[r2SCAN] Rh6MnSc5 (Immm, orthorhombic): ħω_p = 3.96 eV, root-mean-square Fermi velocity = 6.42 ×10⁵ m/s, ρ·λ = 21.9 ×10⁻¹⁶ Ω m², smallest principal plasma frequency = 3.82 eV, Drude plasma energy (maximum over directions) = 4.05 eV, product of bulk resistivity and mean free path (ρ_0λ) along the optimal axis = 21.2 ×10⁻¹⁶ Ω m²
[r2SCAN] Sr2PdZn3Ge4 (P-4m2): formation energy from the elements = -0.47 eV/atom
[r2SCAN] Sc3Th5 (P4/mmm, tetragonal): imaginary part of the interband dielectric function at 0.5 eV = 130, imaginary part of the interband dielectric function at 0.75 eV = 104, imaginary part of the interband dielectric function at 1 eV = 69, imaginary part of the interband dielectric function at 1.25 eV = 57, imaginary part of the interband dielectric function at 1.5 eV = 47, imaginary part of the interband dielectric function at 2 eV = 33
[r2SCAN] ZrHfCS (P-3m1, trigonal): average volume per atom = 15.2 A^3/atom
[r2SCAN+U+rVV10] VTlCsCl6 (C2, monoclinic): depth of the other spin channel's band edge below the valence band maximum = 0.14 eV, opposite-spin conduction band edge above the CBM = 0.90 eV
[HSE06] CaNi2O4 (P2/c): calculated band gap = 2.23 eV
[r2SCAN+rVV10] NiGePoO (P4/nmm): d_NN(Ge–O) = 1.83 Å, d_NN(Ni–Ni) = 2.42 Å, d_NN(Ni–Po) = 2.62 Å
[r2SCAN+rVV10] C6H3N5 (P21/c, monoclinic): density of states effective mass for electrons = 8.4 m₀, conduction-band effective DOS at room temperature = 6.1e+20 per cm³, energy offset of the second conduction band from the first = 0.00 eV, effective mass of holes = 8.7 m₀, hole DOS mass m_dh = 9.2 m₀, effective density of states in the valence band at room temperature = 7e+20 per cm³
[r2SCAN] Ag5Zr4 (I4/mmm, tetragonal): mean Bader basin volume V_Bader of Zr = 17.6 Å³, mean Bader basin volume V_Bader of Ag = 21.6 Å³
[r2SCAN+rVV10] PtSn5Se4 (I4/mmm): average volume per atom = 24.8 A^3/atom
[r2SCAN+rVV10] TiMnK2S4 (Fddd, orthorhombic): mean Bader charge on potassium atoms = 0.85 e, mean Bader charge on manganese atoms = 1.12 e, mean Bader charge on titanium atoms = 1.75 e, mean Bader charge on sulfur atoms = -1.14 e
[r2SCAN] Au2IrMg4 (R-3m, rhombohedral): ħω_p = 5.27 eV, root-mean-square Fermi velocity = 7.18 ×10⁵ m/s, ρ·λ = 13.1 ×10⁻¹⁶ Ω m², smallest principal plasma frequency = 4.52 eV, Drude plasma energy (maximum over directions) = 5.61 eV, product of bulk resistivity and mean free path (ρ_0λ) along the optimal axis = 11.9 ×10⁻¹⁶ Ω m²